{"compound": "La₆Ge₂Te₃S", "space_group": "P-1", "system": "Laᵢ⁰ center, 36-site supercell, all Δμ = 0 relative to the elemental phases", "method": "mBEEF", "remark": "doubtful: it includes the strain energy of another functional's geometry", "formation energy [eV]": 3.20}
{"compound": "Bi₂InO₄F", "space_group": "C2/m", "system": "V_O⁰ center (4-fold site), 24-site supercell, all Δμ = 0 relative to the elemental phases", "method": "GGA-PBEsol", "formation energy [eV]": 3.73}
{"compound": "NiZn₂Al₆", "space_group": "P31m", "system": "V_Zn⁰ center, 27-site supercell, all Δμ = 0 relative to the elemental phases", "method": "MACE-MPA-0 (machine-learned potential)", "formation energy [eV]": 0.81}
{"compound": "AuAg5Te8", "space_group": "I-4", "system": "neutral Ag vacancy (next to 4 Te), 28-atom cell, from the pure elements", "method": "LDA", "remark": "doubtful: it includes the strain energy of another functional's geometry", "formation energy [eV]": 0.29}
{"compound": "In₃GaN₂As₂", "space_group": "Amm2", "system": "V_In⁰ center (site 1 of 2), 32-site supercell, all Δμ = 0 relative to the elemental phases", "method": "r²SCAN", "formation energy [eV]": 3.06}
{"compound": "Ca₂AuAg", "space_group": "Fm-3m", "system": "V_Ag⁰ center, 32-site supercell, all Δμ = 0 relative to the elemental phases", "method": "r2SCAN+SOC", "formation energy [eV]": 0.44}
{"compound": "PdZn₃", "space_group": "I4/mmm", "system": "Zn_Pd⁰ center, 36-atom cell, Zn-rich growth conditions", "method": "r2SCAN+D3(BJ)", "formation energy [eV]": 0.03}
{"compound": "Ca2Cu4Si3P", "space_group": "P4mm", "system": "neutral Cu vacancy (next to 2 P and 2 Si), 30-atom cell, from the pure elements", "method": "HSE", "remark": "doubtful: it includes the strain energy of another functional's geometry", "formation energy [eV]": 1.15}
{"compound": "Ba₂IrO₄", "space_group": "I4/mmm", "system": "V_Ir⁰ center, 35-site supercell, all Δμ = 0 relative to the elemental phases", "method": "rSCAN", "remark": "doubtful: it includes the strain energy of another functional's geometry", "formation energy [eV]": 1.45}
{"compound": "NaLuRuH₆", "space_group": "F-43m", "system": "Heᵢ⁰ center, 36-site supercell, all Δμ = 0 relative to the elemental phases", "method": "GGA-PBEsol", "formation energy [eV]": 1.24}
{"compound": "Ge₈SSe₂Te₅", "space_group": "Pm", "system": "Te_Se⁰ center (3-fold site), 32-site supercell, all Δμ = 0 relative to the elemental phases", "method": "r²SCAN", "formation energy [eV]": 0.30}
{"compound": "HfTa₂Nb₂C₅", "space_group": "C2/m", "system": "Cᵢ⁰ center, 30-site supercell, all Δμ = 0 relative to the elemental phases", "method": "r²SCAN", "formation energy [eV]": 5.04}
{"compound": "Ti₄GaC₂", "space_group": "Cmcm", "system": "V_Ti⁰ center (14-fold site), 42-site supercell, all Δμ = 0 relative to the elemental phases", "method": "HSE", "remark": "doubtful: it includes the strain energy of another functional's geometry", "formation energy [eV]": 4.14}
{"compound": "Co₅Se₈", "space_group": "I-4m2", "system": "Oᵢ⁰ center, 26-atom cell, Co-rich growth conditions", "method": "r2SCAN+rVV10", "remark": "doubtful: it includes the strain energy of another functional's geometry", "formation energy [eV]": 0.08}
{"compound": "Zr4CuC2N", "space_group": "R-3m", "system": "neutral Zr vacancy (3-fold site), 32-atom cell, from the pure elements", "method": "BEEF-vdW", "remark": "doubtful: it includes the strain energy of another functional's geometry", "formation energy [eV]": 3.91}
{"compound": "Ti₃Nb₂Al₂", "space_group": "R-3m", "system": "Al_Ti⁰ center (next to 4 Al, 6 Nb and 4 Ti), 28-site supercell, all Δμ = 0 relative to the elemental phases", "method": "GGA-PBEsol", "formation energy [eV]": -0.37}
{"compound": "In₂Bi₂Se₅", "space_group": "P-3m1", "system": "In_Se⁰ center (next to 3 Bi and 3 In), 36-site supercell, all Δμ = 0 relative to the elemental phases", "method": "SevenNet-0+D3(BJ) (machine-learned potential)", "formation energy [eV]": 1.53}
{"compound": "TaNbW2Co8", "space_group": "P3m1", "system": "neutral W vacancy (next to 12 Co, 1 Nb and 3 Ta), 36-atom cell, from the pure elements", "method": "GGA-PBEsol", "remark": "doubtful: the cells may be in different spin or electronic states, so their differences needn't come from the stated change", "formation energy [eV]": 2.52}
{"compound": "VPd₁₄Ga", "space_group": "P4/mmm", "system": "v_Pd⁰ center (site 3 of 5), 32-site supercell, all Δμ = 0 relative to the elemental phases", "method": "GGA-PBEsol", "formation energy [eV]": 1.82}
{"compound": "CuAlSeTe", "space_group": "I2₁2₁2₁", "system": "V_Se⁰ center, 32-site supercell, all Δμ = 0 relative to the elemental phases", "method": "GGA-PBEsol", "formation energy [eV]": 3.06}
{"compound": "Ta₂RuNiSi₂", "space_group": "R3m", "system": "Si_Ni⁰ center, 24-site supercell, all Δμ = 0 relative to the elemental phases", "method": "r²SCAN", "formation energy [eV]": 4.02}
{"compound": "La2Ir4GeSi3", "space_group": "P-4m2", "system": "neutral Ir interstitial, 30-atom cell, from the pure elements", "method": "BEEF-vdW", "remark": "doubtful: it includes the strain energy of another functional's geometry", "formation energy [eV]": 2.76}
{"compound": "RuSe2", "space_group": "Pa-3", "system": "neutral Ru vacancy, 24-atom cell, Se-rich", "method": "LAK", "remark": "doubtful: it includes the strain energy of another functional's geometry", "formation energy [eV]": 1.49}
{"compound": "B₄N₃P", "space_group": "Amm2", "system": "V_B⁰ center (next to 2 N), 64-site supercell, all Δμ = 0 relative to the elemental phases", "method": "r2SCAN+rVV10", "formation energy [eV]": -0.50}